silanol-terminated SiO2 (α-cristobalite, (101) face) with 4.9 single ≡Si–OH sites per nm², N atom (in C7H13HfN2; bonded to 2 C and Hf; accepting an H bond from O) of the adsorbed product of the step O-Hf(C5H5)(NMe2)2* + NH3 → O-Hf(C5H5)(NH2)(NMe2)* + HNMe2 (earlier: HfCp(NMe2)3 binds at O-H and loses NMe2 as HNMe2), coverage 0.61 per nm² by PBEsol ΔSCF on r²SCAN+rVV10 geometries (remark: not checked against measurements; the product may have lower forms) → N 1s core-level shift relative to N bonded to 2 C and one Hf in gas-phase CpHf(NMe2)3 0.55 eV